DFT results

Ni<sub>2</sub>Pd<sub>2</sub>W (Cm) by r²SCAN -> density of states within about 0.4 eV of the Fermi level 0.829 states/eV per atom, highest zone-centre vibration of the computed cell 241.6 cm⁻¹, energy of mixing from WPd4 and WNi4 in the I4/m structure 60.71 meV/atom
CaHfSb2 (R3m) by MACE-MPA-0 (machine-learned potential) -> volume 28.5 Å³/atom